| Crystal | Space group | Case | Method | Remark | Electron affinity [eV] |
|---|---|---|---|---|---|
| triclinic calcium arsenate fluoride apatite | - | (1 0 1) face, terminated by a half layer of O over Ca, a half layer of O and O, from the bulk band edges | HSE06 hybrid DFT | - | 1.4 |
| 9R-cesium nickel fluoride | - | (01-12) face, terminated by a half layer of F over Cs, from the bulk band edges | HSE06 hybrid DFT | - | 1.1 |
| Pb(OH)Cl | Pnma | (100) surface, ending in PbH over O, from the bulk band edges | HSE06 hybrid DFT | - | 1.6 |
| K2PdP2 | Cmcm | (010) surface, ending in K over 2 P, from the bulk band edges | HSE06 hybrid DFT | The ionisation energy lies outside the usual range, so it may be wrong | 0.4 |
| Cd3ZnTe4 | P-43m | (110) surface, ending in Te over 2 Cd, from the bulk band edges | HSE06 hybrid DFT | - | 4.0 |
| rhombohedral BaNi<sub>4</sub>O<sub>8</sub> | #166 | (01-12) face, terminated by 2 O over BaNi<sub>2</sub>, from the bulk band edges | HSE06 hybrid DFT | - | 3.8 |
| monoclinic Ti<sub>3</sub>TaO<sub>8</sub> | #3 | (0 0 1) face, terminated by 2 O over Ti and Ta, from the bulk band edges | r2SCAN meta-GGA | - | 4.1 |
| tetragonal ordered BaZr<sub>0.75</sub>Ti<sub>0.25</sub>O<sub>3</sub> | #123 | (1 0 1) face, terminated by a half layer of BaO over ZrO<sub>2</sub>, BaO and TiO<sub>2</sub>, from the bulk band edges | r2SCAN meta-GGA | - | 2.7 |
| orthorhombic NaNpO<sub>2</sub>(CO<sub>3</sub>) | #31 | (1 1 0) face, terminated by Na over O, from the bulk band edges | r2SCAN meta-GGA | - | 4.2 |
| Ag3In(PO4)2 | C2/m | (112) surface, ending in O over O, O and O, from the bulk band edges | HSE06 hybrid DFT | - | 3.9 |
| triclinic cobalt pyroborate (Co<sub>2</sub>B<sub>2</sub>O<sub>5</sub>) | #2 | (1 0 -2) face, terminated by O over O and Co<sub>2</sub>B<sub>2</sub>O, from the bulk band edges | HSE06 hybrid DFT | - | 2.1 |
| Ca4BiNTe | Cmcm | (010) surface, ending in 2 Ca over BiTe, from the bulk band edges | HSE06 hybrid DFT | - | 2.6 |